crystal  symmetry  system  theory  remark  result
NbWMo2Se8  Imm2  -  rVV10  doubtful: the cell's symmetry or starting geometry may have kept it from a lower structure  density of states within about 0.4 eV of the Fermi energy 0.315 states/eV per atom
Sc2AsTe  R-3m  Cl replacing Te, sublattice concentration 1/7  HISS  -  density of states within about 0.4 eV of the Fermi energy 0.362 states/eV per atom
Bi3Pd2Ba  R-3m  -  DFT (r2SCAN)  -  density of states within about 0.4 eV of the Fermi energy 0.367 states/eV per atom
Ti8C5  R-3m  Ta substituting for Ti (3-fold site), 1 in 16  DFT (r2SCAN)  -  density of states within about 0.4 eV of the Fermi energy 0.435 states/eV per atom
HfTiI6  P-31m  neutral I vacancy, 24-atom cell  DFT (r2SCAN)  doubtful: the cells may differ in a second way, such as a distortion that only some of them made, so their differences needn't come from the stated change  density of states within about 0.4 eV of the Fermi energy 0.223 states/eV per atom; spin polarization ratio near the Fermi energy 35.85 %; M_tot per cell 4.92 μB; highest spin moment of any atom 1.509 μB
HfAu  P4/nmm  neutral interstitial H, 32-atom supercell  vdW-DF-cx  -  density of states within about 0.4 eV of the Fermi energy 0.464 states/eV per atom
Pt4Mo5  I4/mmm  -  DFT (LDA)  -  density of states within about 0.4 eV of the Fermi energy 0.835 states/eV per atom
InCuAuPt  I-4m2  Mn replacing Pt, sublattice concentration 1/8  DFT-PBEsol  -  density of states within about 0.4 eV of the Fermi energy 0.338 states/eV per atom; spin polarization ratio near the Fermi energy -9.51 %; M_tot per cell 3.156 μB; highest spin moment of any atom 3.453 μB
ScYSe2  R3m  neutral Y monovacancy, 28-atom supercell  DFT (r2SCAN)  -  density of states within about 0.4 eV of the Fermi energy 0.407 states/eV per atom
TaRhNi4  F-43m  -  optB88-vdW  -  density of states within about 0.4 eV of the Fermi energy 1.210 states/eV per atom
Cu2Ni4Co  C2/m  -  hybrid DFT (HSE06)  doubtful: the cell isn't fully relaxed  density of states within about 0.4 eV of the Fermi energy 0.280 states/eV per atom; spin polarization ratio near the Fermi energy -25.93 %; highest spin moment of any atom 2.151 μB; E_mix (ref. Co5Cu2 and Ni5Cu2, both C2/m) -3.647 meV atom⁻¹
Zr2WMoC4  P2/m  neutral Mo vacancy, 32-atom cell  hybrid DFT (HSE06)  -  density of states within about 0.4 eV of the Fermi energy 0.241 states/eV per atom